Computed values

1. InI2 [Pnna], (001) surface, 11.0 Å film: AM05 calculated band gap Eg 2.21 eV
2. B6P5As [Cm]: GFN1-xTB (tight binding) calculated largest gap near EF 1.939 eV, calculated energy gap between occupied and unoccupied states 1.939 eV
3. orthorhombic LaCuS2(100) [No. 62], 21.5 Å film: r²SCAN+SOC (remark: doubtful: it includes the strain energy of another functional's geometry) E_surf 0.54 J/m^2
4. orthorhombic Fe2Pd6Cu(010) [No. 69], 10.9 Å film: DFT-PBEsol N(E) within ~0.2 eV of EF 0.835 states/eV per atom, spin polarisation near the Fermi level -54.03 %, maximum site-projected spin moment 3.240 μB
5. orthorhombic PuCoC2(010) [No. 38], 4.5 Å film: DFT-PBEsol N(E) within ~0.2 eV of EF 1.914 states/eV per atom, spin polarisation near the Fermi level 92.38 %, maximum site-projected spin moment 4.401 μB
6. rhombohedral perovskite LaNiO3, strontium dopant on a lanthanum site, 1 in 8: DFT-HSE06 total magnetic moment per cell 7 μB, maximum site-projected spin moment 1.153 μB
7. orthorhombic HfSiC2 [No. 26]: DFT-HSE06 atomic volume 12.6 A^3/atom
8. rhombohedral KScSe2(11-20) [No. 160], 13.8 Å film: PET-MAD-S 1.6 (machine-learned potential) E_surf 0.55 J/m^2
9. 1T-PtS2 [No. 164], tellurium dopant on a platinum site, 1 in 9: DFT-HSE06 calculated energy gap between occupied and unoccupied states 0.458 eV
10. tetragonal LaYCu2O2Te2 [No. 99], bromine dopant on a tellurium site (site 1 of 2), 1 in 8: r²SCAN+D3(BJ) substitution energy 0.22 eV
11. tetragonal ordered LiBr0.5I0.5(110) [No. 122], 4.3 Å film: DFT-HSE06 ionization potential 7.63 eV
12. chalcopyrite CdSiAs2, iridium dopant on a silicon site, 1 in 8: DFT-PBEsol a-axis length 5.896 Å, lattice parameter c 10.96 Å, doped-site bond distance d_avg, averaged over the 4 nearest neighbours 2.353 Å, atomic volume change ΔΩ/Ω0 0.295 %
13. tetragonal Pt2AgS4 [No. 141], tellurium dopant on a sulfur site, 1 in 16: r²SCAN+rVV10+SOC N(E) within ~0.4 eV of EF 0.500 states/eV per atom
14. monoclinic ordered BaMgSi0.25Ge0.75 [No. 6]: DFT-HSE06 (remark: doubtful: it includes the strain energy of another functional's geometry) enthalpy of mixing ΔH_mix from the Pnma end members BaMgSi and BaMgGe -0.033 meV atom⁻¹
15. CaNiAsN [P4/nmm], (100) surface, 5.5 Å film: BEEF-vdW calculated band gap Eg 0.00 eV
16. monoclinic MgHg3Zn2S6 [No. 8], neutral vacant sulfur site (next to 3 Hg and 1 Mg), 36-atom cell, from the pure elements: DFT-r2SCAN formation energy 1.68 eV